V_B^0 in KBBF (KBe2BO3F2) (36-atom supercell, elemental reference states) was studied in PBEsol (remark: doubtful: it includes the strain energy of another functional's geometry), where its defect formation energy equals 11.61 eV.

V_Ga^0 in GaAl3N4 (space group P-42m) (-3% biaxial (001) strain, 32-atom supercell, elemental reference states) was studied in MACE-MPA-0 (machine-learned potential), where its defect formation energy equals 6.84 eV.

Within PBE+D3(BJ), Te_Nb^0 (next to 2 Se and 4 Te) in NbSeTe (space group Cm) (27-atom supercell, elemental reference states) is found to have a defect formation energy of 3.79 eV.

V_Ti^0 in TiHfCN (space group R3m) (28-atom supercell, elemental reference states) was studied in PBEsol, where its defect formation energy equals 5.95 eV.

V_C^0 (site 2 of 2) in Si5C4Ge (space group Cm) (30-atom supercell, elemental reference states) was studied in r2SCAN+SOC (remark: doubtful: it includes the strain energy of another functional's geometry), where its defect formation energy equals 3.89 eV.

V_Ag^0 in AuAgIn (space group F-43m) (24-atom supercell, elemental reference states) was studied in MACE-MPA-0 (machine-learned potential), where its defect formation energy equals 0.39 eV.

In_Ga^0 in In3GaP4 (space group Cm) (32-atom supercell, elemental reference states) was studied in MACE-MPA-0+D3(BJ) (machine-learned potential), where its defect formation energy equals 0.34 eV.

Within PBE, Bi_I^0 in AgBiAsI (space group R3m) (28-atom supercell, elemental reference states) is found to have a defect formation energy of 1.56 eV.